We ran LAK on r2SCAN geometries on an O atom (bonded to 2 In and 2 Zn; to 3 In and 2 Zn without the defect; 2.58 Å from the defect) at an O vacancy holding two H (charge +2; as one H on metal and a hydroxyl; the missing O was bonded to 1 In, 1 Ga and 1 Zn; nearest metals Zn at 1.9 Å, Ga at 1.9 Å, In at 2.3 Å, Ga at 3.3 Å and In at 3.7 Å) in amorphous indium gallium zinc oxide with an atomic ratio of In:Ga:Zn = 3:2:1 (remark: such values missed their lab check; a learned potential made the glass) and found that its quadrupole coupling C_Q of ¹⁷O is -1.28 MHz.
When an O atom (bonded to 2 In and 2 Ga; 2.97 Å from the defect) at an O vacancy holding one H (charge -1; as H on metal; the missing O was bonded to 3 Ga; nearest metals Ga at 1.9 Å, Ga at 2.1 Å, Ga at 2.4 Å, Ga at 2.7 Å and Ga at 3.4 Å) in amorphous In-Ga oxide (In:Ga = 1:2) is calculated with r²SCAN (remark: such values missed their lab check; a learned potential made the glass; it may ionize in a larger cell; metals trap two of the electrons, and in HSE06 such forms are almost never as stable as charge +1), the quadrupole coupling C_Q of ¹⁷O is 3.10 MHz and the field-gradient asymmetry η is 0.77.
When an O atom (bonded to 4 In at 2.10 to 2.27 Å) in amorphous In2O3 (defect-free, quenched sample 5) is calculated with r2SCAN with semicore states (remark: such values missed their lab check; a learned potential made the glass), the quadrupole coupling C_Q of ¹⁷O is 2.83 MHz.
We ran LAK on r2SCAN geometries on an O atom (bonded to 3 Ga; 2.81 Å from the defect) at interstitial H (charge -1; as a hydroxyl; nearest metals Ga at 2.2 Å, Ga at 2.4 Å, In at 2.7 Å, In at 3.0 Å and Ga at 3.2 Å) in amorphous InGaO_x (In/Ga = 1/5) (remark: such values missed their lab check; a learned potential made the glass; metals trap two of the electrons, and in HSE06 such forms are almost never as stable as charge +1; includes a lasting rearrangement of the glass) and found that its quadrupole coupling C_Q of ¹⁷O is 6.82 MHz.